Computed values

(110) bcc In surface, 21.5 Å film | PBEsol (remark: doubtful: it includes the strain energy of another functional's geometry) | surface energy σ 0.42 J/m² [observed: In (I4/mmm): mean surface energy = 0.63 J/m² (generally measured just below melting point)]
(112̄0) Sn₃CGe₂ surface (P3m1, no. 156), 6.1 Å film | LDA (remark: doubtful: it includes the strain energy of another functional's geometry) | surface energy σ 0.57 J/m²